Calculated properties

Cs₄(O₂)₃ (caesium sesquioxide) [P1] was studied in HSE06 hybrid DFT, where its calculated gap of one spin equals 4.65 eV.